First-principles data

crystal  system  functional  remark  n/ND
hexagonal ZnO (P63mc) with Tl substituting for 6.25% of the Zn atoms (2.6×10²¹ cm⁻³)  neutral dopants in a periodic supercell, undoped r2SCAN lattice parameters, without SOC  LAK on r²SCAN geometries  not checked against measurements; one dopant per cell can't show mixed charge states  1